An O atom (bonded to 1 In, 1 Ga and 1 Zn; 3.57 Å from the defect) at an O vacancy (charge +2; the missing O was bonded to 2 In and 1 Ga; nearest metals In at 2.6 Å, In at 2.6 Å, Zn at 2.8 Å, In at 2.9 Å and Ga at 3.1 Å) in amorphous InGaZnO4 (cooled at 270 K/ps) was studied in r²SCAN (remark: such values missed their lab check; a learned potential made the glass), where its ¹⁷O QCC (C_Q) equals 6.38 MHz and its EFG asymmetry parameter η equals 0.70.